crystal  space group  system  method  remark  result
hydroxylated h-La₂O₃(0001) with 10.0 OH nm⁻²  -  Xe atom (no bond to the surface) of reacted XeF2 (split into Xe (with no bond to the surface) and 2 × F (on La)), coverage 0.83 per nm²  r2SCAN+rVV10  one of several forms of this termination; the surface is metastable, as it has a lower form; other products may be lower  height relative to the topmost heavy atom of the surface before adsorption 2.3 Å
gaseous Cr(CO)4(PMe3)⁻  -  doublet, anion of: tetracarbonyl(trimethylphosphine)chromium  ωB97X-D3(BJ)  -  Hirshfeld partial charge on chromium 0.09 e; min. signed Hirshfeld charge on one CO ligand -0.32 e; most positive carbonyl ligand charge (Hirshfeld) -0.25 e; sum of Hirshfeld atomic charges over the trimethylphosphine ligand 0.06 e; Hirshfeld atomic spin population of chromium 0.39; Hirshfeld spin population per carbonyl ligand (minimum value) -0.03
the gas-phase silylation Ir(hfac)(CO)2 + SiH4 → Ir(SiH3)(CO)2 + Hhfac  -  Hhfac: hexafluoroacetylacetone (enol), hfac: hexafluoroacetylacetonate  ωB97X-D3(BJ)  -  molar entropy of the transition structure for elementary step 1 of 2 on the singlet PES relative to the separated reactants (298 K, 1 bar) -141.7 J/(mol K); ZPE(TS) − ΣZPE(separated reactants) for step 1 of 2 on the singlet path 3.8 kJ/mol
HfSiO₄  #141  Al–F complex (AlSi–FO), charge 0, atom: Al with 3 O at 1.70 Å and 1 F at 1.76 Å, part of the defect  PBEsol ΔSCF on r2SCAN geometries  such values missed their lab check, which had only other elements  Al 2p core-level shift with respect to Al_Si in the -1 charge state 1.15 eV